Calculated properties

Calculations on Y2LuScO6 (P3m1) (-0.75% (0001) biaxial strain) with PBE yield a calculated Eg (direct) of 4.185 eV.
Calculations on GeSi2 (I-4m2) with HSE06@PBE yield a calculated Eg (direct) of 1.170 eV.
With GLLB-SC, we obtain for ScBiAl2O6 (R3) (+0.8% uniaxial strain parallel to [1-100]) a calculated Eg (direct) of 5.211 eV.
Calculations on SiCO4 (P2) (-3.6% (010) biaxial strain) with HSE06@PBE yield a calculated Eg (direct) of 8.843 eV.